Computed values

Formula	Space group	Case	Functional	Mean distance from Al to its nearest neighbour [Å]	Mean distance from Ga to its nearest neighbour [Å]
monoclinic AlGaNP	Pm, monoclinic	(1,1) superlattice	DFT (PBE)	1.963	2.069